Calculated properties

Formula	Symmetry	Functional	Remark	Mixing energy relative to CsRbO2 and RbNaO2 in the Pmmn structure [meV atom⁻¹]
NaRb6Cs5O12	Pmm2, orthorhombic	WC	doubtful: it includes the strain energy of another functional's geometry	13.72